## TiRu2NbO8 [Cmm2], neutral Ru vacancy (site 1 of 2), 24-atom cell
PBEsol results
density of states within about 0.4 eV of the Fermi energy: 0.434 states/eV per atom